First-principles data

With DFT-r2SCAN, we obtain for a neutral oxygen vacancy (site 4 of 4) in Gd3AlO6 (Cmc21) (calculated in a cell of 40 atoms) a net spin moment of the cell of 84 μB and a largest spin moment on one atom of 6.923 μB.
Calculations on a cobalt dopant on a chromium site in MgMnCr4Se8 (I-4m2) (substituted fraction x = 1/8) with r2SCAN+rVV10 yield a net spin moment of the cell of 33 μB and a largest spin moment on one atom of 4.338 μB.
With DFT-r2SCAN, we obtain for a silicon dopant on a zinc site in zinc metagermanate (ZnGeO3) (Pnma) (substituted fraction x = 1/8) (remark: doubtful: the moment doesn't fit the electron count, so bands are partly filled on this k-mesh) a net spin moment of the cell of 0.667 μB and a largest spin moment on one atom of 0.189 μB.
With r2SCAN+rVV10, we obtain for an arsenic dopant on an oxygen site (next to 1 Fe) in K2NaFeO3 (Cmme) (substituted fraction x = 1/12) a net spin moment of the cell of 1 μB and a largest spin moment on one atom of 3.687 μB.
Calculations on a neutral nitrogen vacancy (next to 3 In and 1 Sc) in ScInAlN3 (P3m1) (calculated in a cell of 48 atoms) with r2SCANh (remark: doubtful) yield a net spin moment of the cell of 0.500 μB and a largest spin moment on one atom of 0.059 μB.
Calculations on a neutral gallium-on-selenium antisite (site 6 of 6) in In7GaTe2Se6 (P3m1) (calculated in a cell of 48 atoms) with GAM yield a net spin moment of the cell of 0.998 μB and a largest spin moment on one atom of 0.152 μB.
With DFT (LDA), we obtain for a neutral Hf vacancy (site 2 of 3) in Hf2SnGeO8 (Pmmm) (24-atom cell) a net spin moment of the cell of 3.923 μB and a largest spin moment on one atom of 0.365 μB.
With DFT (LDA), we obtain for P substituting for S in CsAu3S2 (P-3m1) (1 in 12) a net spin moment of the cell of 1 μB and a largest spin moment on one atom of 0.502 μB.
With PBEsol+SOC, we obtain for a neutral zinc-on-nitrogen antisite in AcZn2VN4 (I-42m) (calculated in a cell of 32 atoms) a net spin moment of the cell of 0.971 μB, a largest spin moment on one atom of 0.538 μB and a largest orbital moment on one atom, in size of 0.028 μB.
Calculations on a neutral molybdenum vacancy (site 1 of 2) in TaMo2ReSe8 (Pmm2) (calculated in a cell of 24 atoms) with r2SCAN+rVV10 (remark: doubtful) yield a net spin moment of the cell of 0.300 μB.
With HLE17, we obtain for a tin dopant on a phosphorus site (site 1 of 2) in alpha-triphosphorus pentanitride (C2/c) (substituted fraction x = 1/12) a net spin moment of the cell of 0.998 μB and a largest spin moment on one atom of 0.262 μB.
Calculations on a hafnium dopant on a niobium site (site 2 of 4) in VNb4O12 (P1) (substituted fraction x = 1/8) with DFT-PBEsol yield a net spin moment of the cell of 1 μB and a largest spin moment on one atom of 0.521 μB.
Calculations on neutral copper in an interstitial position in AgTlRhF6 (P312) (calculated in a cell of 27 atoms) with HSE12 yield a net spin moment of the cell of 2 μB and a largest spin moment on one atom of 0.849 μB.
With DFT-r2SCAN, we obtain for a neutral N vacancy (site 7 of 8) in In5Ga2AlN8 (P3m1) (48-atom cell) (remark: doubtful) a net spin moment of the cell of 0.174 μB and a largest spin moment on one atom of 0.012 μB.
Calculations on As substituting for Sn in Ca4ZnSn2 (R-3m) (1 in 8) with DFT-PBEsol (remark: doubtful: two programs disagree under PBEsol) yield a net spin moment of the cell of 0.998 μB.
Calculations on a neutral oxygen vacancy (site 2 of 3) in K2TaNbO6 (Imm2) (calculated in a cell of 30 atoms) with DFT-HSE06 (remark: doubtful) yield a net spin moment of the cell of 0.250 μB and a largest spin moment on one atom of 0.059 μB.